Relaxed structures from a DFT study of the etch step (*Ge)2(*GeH)Ge(CH3) + H2O(g) → (*Ge)2Ge(CH3)(OH) + *GeH2 (H2O breaking the Ge-Ge dimer bond) on Ge(100)-(2×1), with one H on each dimer atom

They can include metastable forms, forms that only their symmetry keeps from distorting, and reference structures, such as a clean host or a free molecule. Many lattices were held, and may come from another functional. Learned potentials proposed many of the starting structures, and made any amorphous part.

A slab (1 C, 56 Ge and 26 H atoms), relaxed in r2SCAN+rVV10 with the first 32 atoms held:
83
Lattice="11.3135 0 0 0 11.3135 0 0 0 25" pbc="T T F"
H 3.677 0.849 6.007
H 9.331 0.846 6
H 4.808 1.98 6.007
H 10.467 1.982 6
H 0.846 3.674 6
H 6.505 3.677 6.007
H 1.982 4.811 6
H 7.637 4.808 6.007
H 3.674 6.503 6
H 9.334 6.505 6.007
H 4.811 7.639 6
H 10.465 7.637 6.007
H 0.849 9.334 6.007
H 6.503 9.331 6
H 1.98 10.465 6.007
H 7.639 10.467 6
Ge 2.828 0 6.937
Ge 8.485 0 6.937
Ge 0 2.828 6.937
Ge 5.657 2.828 6.937
Ge 2.828 5.657 6.937
Ge 8.485 5.657 6.937
Ge 0 8.485 6.937
Ge 5.657 8.485 6.937
Ge 1.414 1.414 8.352
Ge 7.071 1.414 8.352
Ge 4.243 4.243 8.352
Ge 9.899 4.243 8.352
Ge 1.414 7.071 8.352
Ge 7.071 7.071 8.352
Ge 4.243 9.899 8.352
Ge 9.899 9.899 8.352
Ge 11.293 0.021 9.762
Ge 8.511 2.803 9.763
Ge 2.803 2.854 9.763
Ge 0.02 5.636 9.762
Ge 5.637 5.678 9.763
Ge 2.854 8.46 9.762
Ge 8.46 8.511 9.761
Ge 5.678 11.293 9.762
Ge 4.243 1.418 11.093
Ge 7.075 4.24 11.092
Ge 9.895 7.072 11.09
Ge 1.417 9.897 11.091
Ge 9.902 1.412 11.264
Ge 1.411 4.244 11.263
Ge 4.245 7.069 11.264
Ge 7.069 9.9 11.263
Ge 2.831 0 12.459
Ge 5.66 2.83 12.462
Ge 8.485 5.655 12.46
Ge 0 8.484 12.456
Ge 0 2.828 12.729
Ge 2.831 5.652 12.725
Ge 5.661 8.482 12.728
Ge 8.485 11.311 12.727
Ge 1.5 1.334 14.02
Ge 6.995 1.498 14.022
Ge 4.334 4.166 14.024
Ge 9.815 4.32 14.023
Ge 7.149 6.979 14.024
Ge 1.334 7.15 14.015
Ge 9.981 9.814 14.018
Ge 4.165 9.979 14.02
Ge 5.132 0.53 15.283
Ge 3.363 2.3 15.282
Ge 7.951 3.363 15.285
Ge 6.181 5.133 15.315
Ge 10.785 6.184 15.28
Ge 9.015 7.952 15.279
Ge 2.298 9.015 15.278
Ge 0.53 10.784 15.278
H 5.509 0.148 16.735
H 2.98 2.674 16.735
H 8.337 2.977 16.728
H 11.167 5.806 16.731
H 8.641 8.337 16.731
H 2.676 8.633 16.73
H 0.15 11.16 16.73
H 4.912 6.399 17.124
C 5.689 5.632 17.154
H 5.311 4.757 17.686
H 6.563 6.024 17.677

A slab (1 C, 56 Ge, 28 H and 1 O atoms), relaxed in r2SCAN+rVV10 with the first 32 atoms held:
86
Lattice="11.3135 0 0 0 11.3135 0 0 0 25" pbc="T T F"
H 3.677 0.849 6.007
H 9.331 0.846 6
H 4.808 1.98 6.007
H 10.467 1.982 6
H 0.846 3.674 6
H 6.505 3.677 6.007
H 1.982 4.811 6
H 7.637 4.808 6.007
H 3.674 6.503 6
H 9.334 6.505 6.007
H 4.811 7.639 6
H 10.465 7.637 6.007
H 0.849 9.334 6.007
H 6.503 9.331 6
H 1.98 10.465 6.007
H 7.639 10.467 6
Ge 2.828 0 6.937
Ge 8.485 0 6.937
Ge 0 2.828 6.937
Ge 5.657 2.828 6.937
Ge 2.828 5.657 6.937
Ge 8.485 5.657 6.937
Ge 0 8.485 6.937
Ge 5.657 8.485 6.937
Ge 1.414 1.414 8.352
Ge 7.071 1.414 8.352
Ge 4.243 4.243 8.352
Ge 9.899 4.243 8.352
Ge 1.414 7.071 8.352
Ge 7.071 7.071 8.352
Ge 4.243 9.899 8.352
Ge 9.899 9.899 8.352
Ge 11.291 0.021 9.761
Ge 8.51 2.801 9.763
Ge 2.807 2.851 9.765
Ge 0.022 5.635 9.764
Ge 5.638 5.673 9.762
Ge 2.854 8.457 9.762
Ge 8.461 8.51 9.762
Ge 5.678 11.294 9.765
Ge 4.244 1.418 11.1
Ge 7.071 4.234 11.096
Ge 9.896 7.07 11.09
Ge 1.412 9.894 11.088
Ge 9.901 1.411 11.267
Ge 1.414 4.241 11.266
Ge 4.243 7.058 11.263
Ge 7.071 9.902 11.265
Ge 5.656 2.83 12.479
Ge 8.485 5.653 12.456
Ge 0 8.481 12.458
Ge 2.824 11.31 12.454
Ge 8.486 0.001 12.735
Ge 0.001 2.825 12.732
Ge 2.836 5.641 12.738
Ge 5.662 8.474 12.717
Ge 1.501 1.33 14.022
Ge 6.995 1.497 14.039
Ge 9.816 4.322 14.023
Ge 7.146 6.973 14.014
Ge 1.334 7.145 14.018
Ge 9.981 9.812 14.022
Ge 4.156 9.964 14
Ge 4.337 4.162 14.057
Ge 5.119 0.507 15.268
Ge 3.36 2.286 15.296
Ge 7.943 3.382 15.291
Ge 6.172 5.158 15.346
Ge 10.782 6.185 15.284
Ge 9.007 7.948 15.277
Ge 2.298 9.011 15.277
Ge 0.532 10.779 15.283
H 5.488 0.063 16.712
H 2.962 2.639 16.749
H 8.377 2.989 16.727
H 11.16 5.807 16.737
H 8.629 8.335 16.729
H 2.689 8.632 16.727
H 0.161 11.153 16.737
H 4.907 6.554 17.031
C 5.683 5.792 17.139
H 6.556 6.235 17.622
H 5.313 4.958 17.734
H 6.707 2.515 17.894
H 5.397 1.753 18.041
O 5.76 2.646 18.023

A slab (1 C, 56 Ge, 28 H and 1 O atoms), relaxed in r2SCAN+rVV10 with the first 32 atoms held:
86
Lattice="11.3135 0 0 0 11.3135 0 0 0 25" pbc="T T F"
H 3.677 0.849 6.007
H 9.331 0.846 6
H 4.808 1.98 6.007
H 10.467 1.982 6
H 0.846 3.674 6
H 6.505 3.677 6.007
H 1.982 4.811 6
H 7.637 4.808 6.007
H 3.674 6.503 6
H 9.334 6.505 6.007
H 4.811 7.639 6
H 10.465 7.637 6.007
H 0.849 9.334 6.007
H 6.503 9.331 6
H 1.98 10.465 6.007
H 7.639 10.467 6
Ge 2.828 0 6.937
Ge 8.485 0 6.937
Ge 0 2.828 6.937
Ge 5.657 2.828 6.937
Ge 2.828 5.657 6.937
Ge 8.485 5.657 6.937
Ge 0 8.485 6.937
Ge 5.657 8.485 6.937
Ge 1.414 1.414 8.352
Ge 7.071 1.414 8.352
Ge 4.243 4.243 8.352
Ge 9.899 4.243 8.352
Ge 1.414 7.071 8.352
Ge 7.071 7.071 8.352
Ge 4.243 9.899 8.352
Ge 9.899 9.899 8.352
Ge 11.288 0.026 9.763
Ge 2.833 2.842 9.765
Ge 8.516 2.797 9.765
Ge 0.006 5.641 9.759
Ge 5.633 5.681 9.765
Ge 2.851 8.462 9.76
Ge 8.471 8.48 9.765
Ge 5.672 11.309 9.762
Ge 4.282 1.444 11.147
Ge 7.074 4.239 11.089
Ge 9.874 7.032 11.143
Ge 1.413 9.898 11.088
Ge 1.417 4.244 11.207
Ge 7.066 9.892 11.207
Ge 9.901 1.412 11.276
Ge 4.234 7.072 11.265
Ge 2.831 0.007 12.453
Ge 5.708 2.881 12.545
Ge 8.445 5.6 12.536
Ge 11.305 8.481 12.456
Ge 0.031 2.865 12.689
Ge 2.784 5.654 12.692
Ge 5.656 8.519 12.69
Ge 8.449 11.28 12.683
Ge 1.495 1.349 13.994
Ge 7.027 1.456 14.048
Ge 4.266 4.207 14.024
Ge 7.127 7.046 14.006
Ge 1.316 7.149 14.019
Ge 9.961 9.819 13.995
Ge 4.157 9.988 14.015
Ge 9.855 4.286 14.059
Ge 0.507 10.804 15.244
Ge 5.124 0.535 15.288
H 9.88 1.426 15.304
Ge 3.351 2.304 15.276
Ge 10.77 6.192 15.301
Ge 9.007 7.966 15.28
Ge 2.264 9.04 15.258
Ge 8.785 2.523 15.354
Ge 5.696 5.648 15.386
O 6.901 4.551 16.186
H 4.577 7.626 16.541
H 5.475 0.151 16.746
H 2.965 2.668 16.732
H 8.62 8.359 16.726
H 2.6 8.7 16.729
H 0.15 11.163 16.705
H 8.539 2.747 16.844
H 11.156 5.839 16.757
C 4.838 6.615 16.855
H 6.541 4.143 16.982
H 3.934 6.11 17.202
H 5.564 6.676 17.67

A slab (1 C, 56 Ge, 28 H and 1 O atoms), relaxed in r2SCAN+rVV10 with the first 32 atoms held:
86
Lattice="11.3135 0 0 0 11.3135 0 0 0 25" pbc="T T F"
H 3.677 0.849 6.007
H 9.331 0.846 6
H 4.808 1.98 6.007
H 10.467 1.982 6
H 0.846 3.674 6
H 6.505 3.677 6.007
H 1.982 4.811 6
H 7.637 4.808 6.007
H 3.674 6.503 6
H 9.334 6.505 6.007
H 4.811 7.639 6
H 10.465 7.637 6.007
H 0.849 9.334 6.007
H 6.503 9.331 6
H 1.98 10.465 6.007
H 7.639 10.467 6
Ge 2.828 0 6.937
Ge 8.485 0 6.937
Ge 0 2.828 6.937
Ge 5.657 2.828 6.937
Ge 2.828 5.657 6.937
Ge 8.485 5.657 6.937
Ge 0 8.485 6.937
Ge 5.657 8.485 6.937
Ge 1.414 1.414 8.352
Ge 7.071 1.414 8.352
Ge 4.243 4.243 8.352
Ge 9.899 4.243 8.352
Ge 1.414 7.071 8.352
Ge 7.071 7.071 8.352
Ge 4.243 9.899 8.352
Ge 9.899 9.899 8.352
Ge 11.293 0.022 9.761
Ge 8.51 2.804 9.763
Ge 2.802 2.853 9.762
Ge 0.018 5.636 9.763
Ge 5.639 5.677 9.762
Ge 2.856 8.46 9.762
Ge 8.46 8.509 9.763
Ge 5.676 11.292 9.762
Ge 4.241 1.416 11.09
Ge 7.077 4.243 11.095
Ge 9.892 7.069 11.097
Ge 1.419 9.9 11.087
Ge 9.902 1.412 11.263
Ge 1.408 4.244 11.262
Ge 4.25 7.07 11.262
Ge 7.069 9.901 11.264
Ge -0.001 8.49 12.45
Ge 2.83 0 12.459
Ge 5.658 2.828 12.453
Ge 8.48 5.658 12.476
Ge 11.311 2.827 12.731
Ge 2.834 5.652 12.715
Ge 5.665 8.481 12.735
Ge 8.487 11.312 12.724
Ge 1.499 1.334 14.021
Ge 6.991 1.498 14.015
Ge 4.336 4.168 14.009
Ge 9.814 4.319 14.037
Ge 7.146 6.979 14.049
Ge 1.342 7.156 13.997
Ge 9.979 9.815 14.018
Ge 4.164 9.98 14.021
Ge 5.129 0.533 15.279
Ge 3.364 2.306 15.274
Ge 7.929 3.37 15.286
Ge 6.153 5.141 15.336
Ge 10.797 6.198 15.265
Ge 9.019 7.957 15.294
Ge 2.297 9.013 15.276
Ge 0.53 10.782 15.277
H 5.508 0.159 16.733
H 2.983 2.68 16.728
H 8.318 2.935 16.723
H 11.24 5.832 16.709
H 8.671 8.352 16.747
H 2.665 8.622 16.729
H 0.153 11.153 16.732
H 4.729 6.357 17.036
C 5.535 5.626 17.135
H 5.152 4.736 17.639
H 6.363 6.046 17.704
H 8.771 4.6 17.904
O 8.671 5.554 18.01
H 9.576 5.885 18.041

A slab (1 C, 56 Ge, 28 H and 1 O atoms), relaxed in r2SCAN+rVV10 with the first 32 atoms held:
86
Lattice="11.3135 0 0 0 11.3135 0 0 0 25" pbc="T T F"
H 3.677 0.849 6.007
H 9.331 0.846 6
H 4.808 1.98 6.007
H 10.467 1.982 6
H 0.846 3.674 6
H 6.505 3.677 6.007
H 1.982 4.811 6
H 7.637 4.808 6.007
H 3.674 6.503 6
H 9.334 6.505 6.007
H 4.811 7.639 6
H 10.465 7.637 6.007
H 0.849 9.334 6.007
H 6.503 9.331 6
H 1.98 10.465 6.007
H 7.639 10.467 6
Ge 2.828 0 6.937
Ge 8.485 0 6.937
Ge 0 2.828 6.937
Ge 5.657 2.828 6.937
Ge 2.828 5.657 6.937
Ge 8.485 5.657 6.937
Ge 0 8.485 6.937
Ge 5.657 8.485 6.937
Ge 1.414 1.414 8.352
Ge 7.071 1.414 8.352
Ge 4.243 4.243 8.352
Ge 9.899 4.243 8.352
Ge 1.414 7.071 8.352
Ge 7.071 7.071 8.352
Ge 4.243 9.899 8.352
Ge 9.899 9.899 8.352
Ge 11.293 0.022 9.761
Ge 8.511 2.804 9.763
Ge 2.802 2.854 9.763
Ge 0.017 5.636 9.763
Ge 5.638 5.678 9.762
Ge 2.856 8.459 9.762
Ge 8.46 8.51 9.764
Ge 5.677 11.292 9.762
Ge 4.241 1.416 11.09
Ge 7.076 4.243 11.093
Ge 9.892 7.07 11.097
Ge 1.417 9.899 11.087
Ge 9.901 1.413 11.264
Ge 1.408 4.244 11.262
Ge 4.25 7.071 11.263
Ge 7.067 9.9 11.265
Ge 2.829 -0.001 12.458
Ge 5.658 2.828 12.454
Ge 8.48 5.657 12.474
Ge 11.312 8.49 12.452
Ge 8.486 0 12.726
Ge 11.311 2.828 12.732
Ge 2.834 5.652 12.716
Ge 5.665 8.48 12.737
Ge 1.497 1.332 14.02
Ge 6.991 1.499 14.018
Ge 4.335 4.166 14.011
Ge 9.813 4.32 14.036
Ge 7.146 6.977 14.049
Ge 1.344 7.159 14
Ge 9.977 9.814 14.02
Ge 4.164 9.981 14.02
Ge 5.128 0.533 15.279
Ge 3.362 2.303 15.273
Ge 7.93 3.371 15.288
Ge 6.153 5.14 15.336
Ge 10.798 6.198 15.263
Ge 9.017 7.956 15.295
Ge 2.298 9.016 15.28
Ge 0.527 10.783 15.28
H 5.507 0.161 16.733
H 2.982 2.678 16.727
H 8.318 2.933 16.724
H 11.239 5.826 16.707
H 8.667 8.351 16.749
H 2.673 8.622 16.73
H 0.151 11.16 16.734
H 4.704 6.339 17.026
C 5.54 5.645 17.131
H 5.204 4.757 17.669
H 6.359 6.114 17.675
H 8.733 4.601 17.918
O 8.669 5.557 18.024
H 9.584 5.858 17.999

A slab (1 C, 56 Ge, 28 H and 1 O atoms), relaxed in r2SCAN+rVV10 with the first 32 atoms held:
86
Lattice="11.3135 0 0 0 11.3135 0 0 0 25" pbc="T T F"
H 3.677 0.849 6.007
H 9.331 0.846 6
H 4.808 1.98 6.007
H 10.467 1.982 6
H 0.846 3.674 6
H 6.505 3.677 6.007
H 1.982 4.811 6
H 7.637 4.808 6.007
H 3.674 6.503 6
H 9.334 6.505 6.007
H 4.811 7.639 6
H 10.465 7.637 6.007
H 0.849 9.334 6.007
H 6.503 9.331 6
H 1.98 10.465 6.007
H 7.639 10.467 6
Ge 2.828 0 6.937
Ge 8.485 0 6.937
Ge 0 2.828 6.937
Ge 5.657 2.828 6.937
Ge 2.828 5.657 6.937
Ge 8.485 5.657 6.937
Ge 0 8.485 6.937
Ge 5.657 8.485 6.937
Ge 1.414 1.414 8.352
Ge 7.071 1.414 8.352
Ge 4.243 4.243 8.352
Ge 9.899 4.243 8.352
Ge 1.414 7.071 8.352
Ge 7.071 7.071 8.352
Ge 4.243 9.899 8.352
Ge 9.899 9.899 8.352
Ge 11.291 0.021 9.761
Ge 8.509 2.803 9.763
Ge 2.805 2.853 9.765
Ge 0.023 5.636 9.762
Ge 5.636 5.676 9.762
Ge 2.853 8.459 9.762
Ge 8.46 8.511 9.762
Ge 5.677 11.296 9.763
Ge 4.246 1.422 11.098
Ge 7.072 4.24 11.093
Ge 9.899 7.073 11.089
Ge 1.415 9.898 11.088
Ge 9.901 1.413 11.264
Ge 1.413 4.245 11.265
Ge 4.243 7.065 11.263
Ge 7.069 9.905 11.262
Ge 2.827 0 12.452
Ge 5.658 2.836 12.474
Ge 8.489 5.655 12.454
Ge 0 8.486 12.457
Ge 8.485 0.003 12.731
Ge 0 2.828 12.727
Ge 2.833 5.648 12.735
Ge 5.662 8.478 12.717
Ge 1.5 1.333 14.016
Ge 6.994 1.5 14.034
Ge 4.336 4.169 14.048
Ge 9.813 4.32 14.021
Ge 7.147 6.974 14.009
Ge 1.33 7.148 14.017
Ge 9.979 9.816 14.02
Ge 4.158 9.968 14.002
Ge 5.116 0.518 15.264
Ge 3.356 2.296 15.289
Ge 7.94 3.381 15.289
Ge 6.173 5.159 15.339
Ge 10.779 6.186 15.28
Ge 9.006 7.95 15.271
Ge 2.298 9.011 15.275
Ge 0.532 10.784 15.277
H 5.487 0.085 16.709
H 2.962 2.646 16.742
H 8.375 2.986 16.723
H 11.155 5.812 16.734
H 8.632 8.332 16.725
H 2.684 8.639 16.728
H 0.164 11.159 16.733
H 4.945 6.575 17.039
C 5.694 5.785 17.136
H 6.582 6.191 17.625
H 5.299 4.955 17.72
H 6.693 2.461 17.91
H 5.343 1.774 18.039
O 5.759 2.641 18.071

A slab (1 C, 56 Ge, 28 H and 1 O atoms), relaxed in r2SCAN+rVV10 with the first 32 atoms held:
86
Lattice="11.3135 0 0 0 11.3135 0 0 0 25" pbc="T T F"
H 3.677 0.849 6.007
H 9.331 0.846 6
H 4.808 1.98 6.007
H 10.467 1.982 6
H 0.846 3.674 6
H 6.505 3.677 6.007
H 1.982 4.811 6
H 7.637 4.808 6.007
H 3.674 6.503 6
H 9.334 6.505 6.007
H 4.811 7.639 6
H 10.465 7.637 6.007
H 0.849 9.334 6.007
H 6.503 9.331 6
H 1.98 10.465 6.007
H 7.639 10.467 6
Ge 2.828 0 6.937
Ge 8.485 0 6.937
Ge 0 2.828 6.937
Ge 5.657 2.828 6.937
Ge 2.828 5.657 6.937
Ge 8.485 5.657 6.937
Ge 0 8.485 6.937
Ge 5.657 8.485 6.937
Ge 1.414 1.414 8.352
Ge 7.071 1.414 8.352
Ge 4.243 4.243 8.352
Ge 9.899 4.243 8.352
Ge 1.414 7.071 8.352
Ge 7.071 7.071 8.352
Ge 4.243 9.899 8.352
Ge 9.899 9.899 8.352
Ge 11.289 0.024 9.765
Ge 2.832 2.843 9.765
Ge 8.517 2.797 9.766
Ge 0.003 5.642 9.762
Ge 5.633 5.681 9.766
Ge 2.852 8.461 9.76
Ge 8.474 8.478 9.766
Ge 5.671 11.311 9.756
Ge 4.282 1.443 11.142
Ge 7.077 4.24 11.089
Ge 1.414 9.897 11.088
Ge 1.418 4.246 11.209
Ge 9.87 7.029 11.151
Ge 7.07 9.9 11.199
Ge 9.904 1.412 11.278
Ge 4.237 7.074 11.263
Ge 2.831 0.011 12.451
Ge 5.712 2.873 12.536
Ge 11.306 8.48 12.457
Ge 8.433 5.601 12.552
Ge 0.03 2.868 12.691
Ge 2.792 5.651 12.693
Ge 5.658 8.532 12.676
Ge 8.453 11.278 12.685
Ge 1.496 1.352 13.996
Ge 7.029 1.455 14.047
Ge 4.277 4.191 14.015
Ge 7.11 7.066 14.01
Ge 1.321 7.151 14.019
Ge 9.962 9.815 13.999
Ge 4.162 9.992 14.007
Ge 9.854 4.286 14.066
Ge 0.511 10.804 15.241
Ge 5.127 0.532 15.288
H 9.87 1.419 15.324
Ge 3.356 2.301 15.279
Ge 10.772 6.194 15.302
Ge 9.004 7.964 15.287
Ge 2.276 9.046 15.254
Ge 8.781 2.524 15.359
Ge 5.685 5.646 15.38
O 6.96 4.626 16.176
H 3.667 6.688 16.552
H 5.477 0.147 16.747
H 2.976 2.673 16.734
H 8.63 8.355 16.737
H 2.623 8.718 16.726
H 0.156 11.159 16.705
H 8.524 2.753 16.849
H 11.156 5.848 16.76
C 4.69 6.464 16.856
H 6.636 4.212 16.984
H 5.175 7.381 17.195
H 4.661 5.746 17.681

A slab (1 C, 56 Ge, 28 H and 1 O atoms), relaxed in r2SCAN+rVV10 with the first 32 atoms held:
86
Lattice="11.3135 0 0 0 11.3135 0 0 0 25" pbc="T T F"
H 3.677 0.849 6.007
H 9.331 0.846 6
H 4.808 1.98 6.007
H 10.467 1.982 6
H 0.846 3.674 6
H 6.505 3.677 6.007
H 1.982 4.811 6
H 7.637 4.808 6.007
H 3.674 6.503 6
H 9.334 6.505 6.007
H 4.811 7.639 6
H 10.465 7.637 6.007
H 0.849 9.334 6.007
H 6.503 9.331 6
H 1.98 10.465 6.007
H 7.639 10.467 6
Ge 2.828 0 6.937
Ge 8.485 0 6.937
Ge 0 2.828 6.937
Ge 5.657 2.828 6.937
Ge 2.828 5.657 6.937
Ge 8.485 5.657 6.937
Ge 0 8.485 6.937
Ge 5.657 8.485 6.937
Ge 1.414 1.414 8.352
Ge 7.071 1.414 8.352
Ge 4.243 4.243 8.352
Ge 9.899 4.243 8.352
Ge 1.414 7.071 8.352
Ge 7.071 7.071 8.352
Ge 4.243 9.899 8.352
Ge 9.899 9.899 8.352
Ge 11.289 0.025 9.765
Ge 2.833 2.843 9.766
Ge 8.517 2.797 9.766
Ge 0.004 5.641 9.762
Ge 5.633 5.681 9.766
Ge 2.851 8.461 9.759
Ge 8.473 8.478 9.767
Ge 5.671 11.311 9.757
Ge 4.282 1.442 11.144
Ge 7.076 4.24 11.09
Ge 1.414 9.897 11.088
Ge 1.419 4.246 11.209
Ge 9.871 7.029 11.15
Ge 7.069 9.899 11.199
Ge 9.903 1.412 11.278
Ge 4.237 7.074 11.263
Ge 2.831 0.009 12.453
Ge 5.713 2.873 12.539
Ge 11.307 8.48 12.456
Ge 8.435 5.601 12.551
Ge 0.031 2.868 12.69
Ge 2.792 5.652 12.694
Ge 5.657 8.531 12.678
Ge 8.451 11.278 12.684
Ge 1.496 1.353 13.995
Ge 7.029 1.453 14.049
Ge 4.276 4.194 14.018
Ge 7.114 7.066 14.01
Ge 1.32 7.15 14.02
Ge 9.961 9.815 13.996
Ge 4.159 9.989 14.011
Ge 9.854 4.284 14.065
Ge 0.507 10.806 15.24
Ge 5.126 0.53 15.289
H 9.88 1.413 15.307
Ge 3.355 2.3 15.278
Ge 10.773 6.19 15.301
Ge 9.009 7.963 15.286
Ge 2.268 9.047 15.255
Ge 8.789 2.515 15.357
Ge 5.697 5.64 15.379
O 6.96 4.593 16.16
H 3.785 6.878 16.53
H 5.476 0.146 16.748
H 2.97 2.671 16.733
H 8.63 8.353 16.735
H 2.61 8.722 16.729
H 0.152 11.161 16.704
H 8.541 2.736 16.849
H 11.16 5.844 16.759
C 4.733 6.46 16.868
H 6.639 4.206 16.983
H 5.333 7.249 17.324
H 4.524 5.685 17.611

A slab (1 C, 56 Ge, 28 H and 1 O atoms), relaxed in r2SCAN+rVV10 with the first 32 atoms held:
86
Lattice="11.3135 0 0 0 11.3135 0 0 0 25" pbc="T T F"
H 3.677 0.849 6.007
H 9.331 0.846 6
H 4.808 1.98 6.007
H 10.467 1.982 6
H 0.846 3.674 6
H 6.505 3.677 6.007
H 1.982 4.811 6
H 7.637 4.808 6.007
H 3.674 6.503 6
H 9.334 6.505 6.007
H 4.811 7.639 6
H 10.465 7.637 6.007
H 0.849 9.334 6.007
H 6.503 9.331 6
H 1.98 10.465 6.007
H 7.639 10.467 6
Ge 2.828 0 6.937
Ge 8.485 0 6.937
Ge 0 2.828 6.937
Ge 5.657 2.828 6.937
Ge 2.828 5.657 6.937
Ge 8.485 5.657 6.937
Ge 0 8.485 6.937
Ge 5.657 8.485 6.937
Ge 1.414 1.414 8.352
Ge 7.071 1.414 8.352
Ge 4.243 4.243 8.352
Ge 9.899 4.243 8.352
Ge 1.414 7.071 8.352
Ge 7.071 7.071 8.352
Ge 4.243 9.899 8.352
Ge 9.899 9.899 8.352
Ge 11.292 0.021 9.761
Ge 2.834 2.843 9.763
Ge 8.514 2.798 9.764
Ge 0.005 5.643 9.76
Ge 5.63 5.684 9.766
Ge 2.855 8.459 9.763
Ge 8.468 8.482 9.763
Ge 5.67 11.309 9.764
Ge 4.28 1.446 11.147
Ge 7.074 4.242 11.087
Ge 9.871 7.038 11.14
Ge 1.417 9.897 11.089
Ge 1.43 4.254 11.205
Ge 7.056 9.88 11.212
Ge 9.904 1.409 11.266
Ge 4.242 7.075 11.274
Ge 2.834 0.008 12.454
Ge 5.702 2.889 12.542
Ge 8.437 5.611 12.534
Ge 11.307 8.48 12.455
Ge 0.05 2.856 12.667
Ge 2.803 5.652 12.704
Ge 5.666 8.502 12.718
Ge 8.455 11.267 12.668
Ge 1.502 1.357 13.993
Ge 7.012 1.433 14.017
Ge 9.884 4.297 14.013
Ge 1.327 7.157 14.02
Ge 9.954 9.811 13.992
Ge 4.154 9.987 14.02
Ge 4.285 4.202 14.053
Ge 7.121 7.008 14.058
Ge 0.491 10.82 15.226
Ge 5.121 0.529 15.297
Ge 3.353 2.301 15.293
Ge 8.768 2.548 15.291
Ge 10.786 6.186 15.296
Ge 9.016 7.957 15.291
Ge 2.244 9.067 15.258
H 9.84 1.464 15.494
Ge 5.628 5.677 15.482
H 7.079 4.039 16.401
H 4.721 7.863 16.462
H 5.495 0.147 16.748
H 2.961 2.653 16.746
H 8.38 2.948 16.727
O 6.508 4.74 16.735
H 11.167 5.809 16.747
H 3.552 6.546 16.714
C 4.61 6.806 16.704
H 8.662 8.356 16.743
H 2.543 8.771 16.742
H 0.132 11.179 16.687
H 5.039 6.613 17.689

A slab (1 C, 56 Ge, 28 H and 1 O atoms), relaxed in r2SCAN+rVV10 with the first 32 atoms held:
86
Lattice="11.3135 0 0 0 11.3135 0 0 0 25" pbc="T T F"
H 3.677 0.848 6.007
H 9.331 0.846 6
H 4.808 1.98 6.007
H 10.467 1.982 6
H 0.846 3.674 6
H 6.505 3.677 6.007
H 1.982 4.811 6
H 7.637 4.808 6.007
H 3.674 6.503 6
H 9.334 6.505 6.007
H 4.811 7.639 6
H 10.465 7.637 6.007
H 0.848 9.334 6.007
H 6.503 9.331 6
H 1.98 10.465 6.007
H 7.639 10.467 6
Ge 2.828 0 6.937
Ge 8.485 0 6.937
Ge 0 2.828 6.937
Ge 5.657 2.828 6.937
Ge 2.828 5.657 6.937
Ge 8.485 5.657 6.937
Ge 0 8.485 6.937
Ge 5.657 8.485 6.937
Ge 1.414 1.414 8.352
Ge 7.071 1.414 8.352
Ge 4.243 4.243 8.352
Ge 9.899 4.243 8.352
Ge 1.414 7.071 8.352
Ge 7.071 7.071 8.352
Ge 4.243 9.899 8.352
Ge 9.899 9.899 8.352
Ge 11.289 0.024 9.765
Ge 2.837 2.84 9.767
Ge 8.515 2.798 9.767
Ge 0.004 5.641 9.759
Ge 5.634 5.68 9.768
Ge 2.852 8.462 9.76
Ge 8.471 8.479 9.768
Ge 5.673 11.308 9.761
Ge 7.074 4.239 11.096
Ge 9.872 7.029 11.147
Ge 1.416 9.899 11.089
Ge 4.287 1.441 11.15
Ge 1.415 4.242 11.203
Ge 7.067 9.893 11.21
Ge 9.901 1.41 11.277
Ge 4.24 7.076 11.265
Ge 2.834 0.007 12.457
Ge 8.438 5.603 12.548
Ge 11.305 8.482 12.455
Ge 5.714 2.876 12.554
Ge 0.031 2.864 12.687
Ge 2.782 5.656 12.681
Ge 5.659 8.521 12.696
Ge 8.445 11.283 12.689
Ge 1.495 1.352 13.995
Ge 4.248 4.197 14.012
Ge 7.114 7.04 14.025
Ge 1.321 7.154 14.016
Ge 9.96 9.818 13.994
Ge 4.161 9.992 14.022
Ge 7.029 1.455 14.07
Ge 9.858 4.284 14.058
Ge 0.503 10.808 15.242
Ge 5.12 0.537 15.305
H 9.903 1.425 15.298
Ge 3.347 2.304 15.287
Ge 10.779 6.189 15.297
Ge 9.01 7.963 15.283
Ge 2.264 9.046 15.258
Ge 8.801 2.516 15.36
Ge 5.684 5.6 15.386
O 6.755 4.34 16.138
H 4.244 7.345 16.572
H 2.955 2.683 16.736
H 8.638 8.354 16.736
H 2.592 8.708 16.733
H 0.148 11.162 16.706
H 5.465 0.149 16.763
H 11.166 5.838 16.754
H 8.588 2.749 16.856
C 4.871 6.519 16.906
H 7.063 4.61 17.01
H 4.263 5.815 17.478
H 5.665 6.92 17.541
